Simulation summary

La4SnSbTe2 (P2/m) was studied in r²SCAN+rVV10, where its reflectance (450 nm) equals 33 %, its reflectance (550 nm) equals 36 %, its reflectance (633 nm) equals 33 % and its reflectance (650 nm) equals 32 %.